Crystal  Case  Theory  Remark  Result
Al(CH3CH(CH2)CH3)3I adsorbate on the Al-terminated ZrAl3(110) surface (D0₂₃ structure)  -  rev-vdW-DF2  an adsorbate has partly split  shortest bond from adsorbate I to surface Al 2.85 Å; longest Al-C bond length within the adsorbate 2.02 Å; longest C-C bond length within the adsorbate 1.54 Å; Al-I bond length within the adsorbate 3.08 Å
reaction Me-amd* → CH3NC(CH3)NCH2* + H* on Sc/Si-terminated ScSi(010) (axes c < a < b)  Me-amd: N,N'-dimethylacetamidinate  harmonic transition-state theory on RPBE//rev-vdW-DF2  -  log10 of the forward rate constant in s⁻¹ (200 °C) -1.6; log10 of the forward rate constant in s⁻¹ (300 °C) 0.9; log10 of the forward rate constant in s⁻¹ (400 °C) 2.7; log10 of the backward rate constant in s⁻¹ (300 °C, per site at unit coverages) 5.1